Computed values

Crystal; Space group; Method; Mean interband ε2 from 800 to 2500 nm
YScAl6 intermetallic; P-6m2; r2SCAN meta-GGA; 33
BaPt4Sn2 intermetallic; I4/mcm; r2SCAN meta-GGA; 25
VMnRh4Ga2 intermetallic; P4/mmm; r2SCAN meta-GGA; 32
magnesium zirconium antimonide (MgZrSb2); P-3m1; r2SCAN+rVV10; 22